{"compound": "monoclinic Sr5Ge2N6", "space_group": "C2/c, #15", "system": "point defect Ge_i, in equilibrium with the phases into which the crystal would decompose", "method": "r²SCAN with HSE06 band edges", "remark": "further charges may be stable", "E_form (EF at midgap) [eV]": 3.38}
{"compound": "tetragonal BeGeN2", "space_group": "I-42d, #122", "system": "point defect Mn_Ge", "method": "r²SCAN with HSE06 band edges", "full width at half maximum of the emission band at room temperature for electron capture at charge +1 [eV]": 0.60}
{"compound": "rhombohedral SrLaSbTe", "space_group": "R3m, #160", "method": "r²SCAN+rVV10 with HSE06 band edges", "p-type pinning level above the valence band edge [eV]": 0.23, "EC − EF at the n-type dopability limit [eV]": -0.20}
{"compound": "orthorhombic hafnium dioxide", "space_group": "Pca21, #29", "system": "Al_Hf–Al_Hf pair", "method": "r²SCAN", "metastable ε(-/2-) − Ev [eV]": 0.64}